Crystal	Space group	System	Method	Remark	Result
TiSrGeO₅	P2₁/c	-	Boltzmann equation in r2SCAN	-	relative coherence contribution to the lattice thermal conductivity at 300 K (BTE, r2SCAN) 17.24 %; r2SCAN Boltzmann-transport lattice thermal conductivity anisotropy (highest/lowest direction) at 300 K 1.56; lowest directional κ_L at 300 K (r2SCAN, phonon BTE) 3.21 W/(m·K); mean relative spectral width of the phonon modes at 300 K from Boltzmann transport theory at the r²SCAN level 2.58 %; lattice thermal conductivity (κ_xx + κ_yy + κ_zz)/3 at 300 K (r2SCAN, BTE) 3.99 W/(m·K)
orthorhombic Mo₃Fe₂O₁₂	-	-	r2SCAN+U+rVV10	without LO-TO splitting	highest phonon wavenumber at q = 0 (without LO–TO splitting) 1003 cm^-1
NaSbS₂	C2/c	-	HSE06+D3	-	formation energy -0.8 eV/atom
SnHf₃	Cmcm	spin polarisation off	r2SCAN meta-GGA	-	formation energy -0.3 eV/atom
InMg₁₆Sr₂	Cm	-	r2SCAN meta-GGA	-	total magnetic moment per atom 0.0 μ_B/atom
Ho3SnN	Pm-3m	-	r2SCAN meta-GGA	-	photon-energy span of the optically clear window above the lowest-lying plasmon mode 0.00 eV; bandwidth of hyperbolic dispersion 0.00 eV; chroma √(a*² + b*²) 16; CIELAB lightness 66; colour coordinate a* 15; color coordinate b* -5
ordered Cd₀.₂Zn₀.₈Se	I-4m2	-	HSEsol	-	electronic contribution to the dielectric constant 6.19; frequency of the lowest Γ-point optical mode 44 cm^-1; wavenumber of the highest vibrational mode at the Brillouin zone center with TO–LO splitting 249 cm^-1
CaLu2O4	Pnma	-	an optimally tuned hybrid (PBE-based)	-	optimally tuned short-range exact-exchange fraction 28.2 %; second central moment of the Wannier function used in the tuning procedure 1.16 Å²
AgCu2SbTe4	I-42m	-	r2SCAN+rVV10	only rough, in a semimetal	ratio of the two largest principal plasma energies (smaller/larger) 1
AlGe₂Bi	I-42d	-	r2SCAN+rVV10	-	total magnetic moment per atom 0.0 μ_B/atom
LiMg3Ga3	C2/m	-	r2SCAN meta-GGA	-	transport spin polarization (negative if minority spins dominate) 0.00 %; smallest principal plasma frequency 4.12 eV; largest plasma energy ħω_p along any direction 5.53 eV; ρ_0λ 18.8 10⁻¹⁶ Ω m²; minimum ρλ over the transport axes 15.0 10⁻¹⁶ Ω m²; resistivity × electron MFP, worst axis 24.2 10⁻¹⁶ Ω m²
Cd₂Mg₂Te₃Se	C2	-	r2SCAN+rVV10	-	total magnetic moment per atom 0.0 μ_B/atom